DFT results

Compound & System & Theory & Remark & Result \\
\hline
H loss from SiH$_2$Cl$_2$* to give SiHCl$_2$* and H* on the Si-terminated (111) facet of CoSi$_2$ already carrying 9.0 Cl adatoms per nm² & simulation cell of 1.12 nm² in the surface plane & harmonic transition-state theory on RPBE//rev-vdW-DF2 & the surface itself rearranges; the layer rearranges into a higher form than its reference, and a lower one may exist; may include a further rebuilding of the surface; a lower path may have been missed; the reactant is unbound in this method, so this means little & log10 of the forward rate constant in s⁻¹ (200 °C) -23.3; log10 of the forward rate constant in s⁻¹ (300 °C) -17.2; log10 of the forward rate constant in s⁻¹ (400 °C) -12.9 \\
Y$_2$O$_3$ with an amorphous structure & reaction Y-O + NH3 → Y-NH2 + H-O of one molecule with one Y-O bond, reaction at the bond whose TS lies lowest of those examined & rev-vdW-DF2 on r²SCAN+rVV10 geometries & barely checked against measurements; a learned potential made the glass; probably about 0.2 eV too low, to judge by coupled cluster on molecules; the search is unsure in glasses with a metal; the attacked bond doesn't fully break & activation barrier (from the molecule's lowest state beside the bond) 0.12 eV \\